Simulation summary

compound	symmetry	system	functional	remark	result	measured
NaCl-type hafnium(IV) carbide (001)	-	t_film = 11.6 Å	WC	doubtful: it includes the strain energy of another functional's geometry	E_surf 1.95 J/m^2	HfC (phase not stated): mean surface energy 1.825 J/m² (1773 K, multiphase equilibrium)
rutile GeO2	P42/mnm	neutral Ge vacancy, under -2% of biaxial strain in the (001) plane, 24-atom cell	DFT-PBEsol	doubtful: the moment doesn't fit the electron count, so bands are partly filled on this k-mesh	total spin magnetic moment of the cell 3.66 μ_B; largest local magnetic moment (spin contribution) 0.532 μ_B	-
Ti2Sn2S7Se	P3m1, trigonal	tantalum-for-tin substitution (site 2 of 2), 1-in-6 replacement	DFT-PBE	doubtful	total spin magnetic moment of the cell 0.000 μ_B; largest local magnetic moment (spin contribution) 0.000 μ_B	-
ZrTa2	I4/mmm	(100) surface, 8.4 Å film	DFT-PBEsol	-	nearest-neighbor distance averaged over all atoms 2.765 Å; slab thickness d between the centres of the outermost atoms 6.760 Å; minimum distance between any two atoms 2.651 Å	-
monoclinic Ga2S3	Cc	-	DFT (LDA)	-	calculated band gap E_g 1.47 eV	band gap 2.8 eV
GaAl4P4As	R3m	(11-20) surface, 7.8 Å film	DFT (LDA)	doubtful: it includes the strain energy of another functional's geometry	E_surf 1.00 J/m^2	-
As4Se3S3	-	free-standing 2D crystal	DFT (LDA)	doubtful: it relaxed to a cell whose proportions differ from the given one's by over 8%	calculated band gap E_g 1.41 eV	-
BaLaCuBO5	P4bm, tetragonal	indium-for-copper substitution, 1-in-4 replacement	PET-OMAD-S (machine-learned potential)	-	ΔE_sub -1.24 eV	-
matlockite-type BaFI (100)	-	t_film = 6.9 Å	HSE06@PBE	-	CBM depth below vacuum 1.36 eV	-
B2 PtAl (110)	Pm-3m, cubic	t_film = 4.3 Å	DFT (LDA)	-	E_surf 1.59 J/m^2	-
Al2PAs (010)	Cm, monoclinic	t_film = 9.9 Å	DFT-PBE	-	calculated band gap E_g 0.92 eV	-
InAs	-	(110) film, about 9 Å thick, with P for the outermost As	DFT-PBEsol	-	calculated direct gap E_g,dir 0.898 eV	-
anhydrite (CaSO4)	Cmcm	(001) surface, 10.5 Å film	DFT-r2SCAN	-	E_surf 0.43 J/m^2	-
Al3PAsSb (010)	Cm, monoclinic	t_film = 4.1 Å	HSE06@PBE	-	calculated direct gap E_g,dir 2.635 eV	-
SnBiSbTe4	R3m, rhombohedral	free-standing 2D crystal, 1 layer thick	PBE0	-	calculated band gap E_g 1.48 eV	-
Hf3Se5Te	-	free-standing 2D crystal	DFT-HSE06	-	CBM depth below vacuum 4.73 eV	-
MoCrSi2	P21	(001) surface, 14.1 Å film	DFT-PBEsol	-	E_surf 2.50 J/m^2	-
GeSi3C3Sn (11-20)	P3m1, trigonal	t_film = 6.8 Å	PET-OMAD-S (machine-learned potential)	-	E_surf 1.09 J/m^2	-
TaNbMoWAs8	Cm, monoclinic	-	DFT (LDA)	-	volume 17.1 Å^3/atom	-
zinc-blende aluminum monophosphide (110)	F-43m, cubic	t_film = 3.9 Å	DFT-HSE06	-	calculated band gap E_g 3.04 eV	bulk AlP (F-43m): band gap 2.5 eV (0 K)
zinc telluride	-	film with its surfaces parallel to the (10-10) planes, ca. 11 Å thick, outermost tellurium exchanged for oxygen	PBE+D3	-	calculated direct gap E_g,dir 0.583 eV	-
indium(II) telluride	-	free-standing 2D crystal	HSE06@PBE	-	CBM depth below vacuum 3.47 eV	-
Cs3RbBr2I2	I4mm, tetragonal	-	DFT-PBEsol	-	⟨ε_∞⟩ 3.316; orientationally averaged refractive index in the long-wavelength limit 1.821; birefringence n_∥ − n_⊥ relative to the optic axis -0.007	-
Mo2SSeTe2	P3m1, trigonal	neutral missing sulfur atom, 24-atom supercell, elemental reference states	PET-OMat-S+D3(BJ) (machine-learned potential)	-	energy of formation 3.73 eV	-